Simulation summary

| Compound | System | Functional | Shortest Mg-Cu distance [Å] | Bader charge of the Mg solute [e] | Expansion normal to the boundary, relative to the clean one [Å] |
|---|---|---|---|---|---|
| Mg segregated at the fcc Cu Σ5 (310)[001] symmetric tilt GB | substitutional at Cu site, 4.95 solute atoms/nm² | r²SCAN | 2.65 | 1.60 | 0.21 |